At the r2SCAN level, LaIr3Ge2 (P6/mmm) shows a permittivity at 633 nm (ε1) of -2.0 and a permittivity at 633 nm (ε2) of 18.